Calculated properties

1. rhombohedral LaAlO3 (R-3c), Ca on La's site next to Sr on La's site: hybrid DFT (HSE06) association energy (> 0 is attractive) for Fermi energy at mid-gap -0.15 eV, association energy (> 0 is attractive) for Fermi energy at the conduction band edge -0.15 eV
2. h-boron nitride (P6_3/mmc, #194), C dopant on a N site complexed with a vacant N site: hybrid DFT (HSE06) association energy (> 0 is attractive) for Fermi energy at the valence band edge 0.20 eV, association energy (> 0 is attractive) for Fermi energy at the conduction band edge -0.51 eV
3. zircon-type ZrSiO4, F dopant on an O site complexed with a F dopant on an O site: hybrid DFT (HSE06) (remark: F_O–F_O(0) is lower with its parts further apart; the host may rearrange around F_O–F_O(0); the host may rearrange around F_O(-1)) association energy (> 0 is attractive) for F_O (q = -1) + F_O (q = +1) -> (F_O–F_O) (q = 0) 0.76 eV
4. monoclinic zirconia (P2_1/c, #14), N dopant on an O site complexed with a Si dopant on a Zr site: hybrid DFT (HSE06) (remark: some electrons of Si_Zr(-2) may be the host's own) association energy (> 0 is attractive) for Fermi energy at the conduction band edge -0.51 eV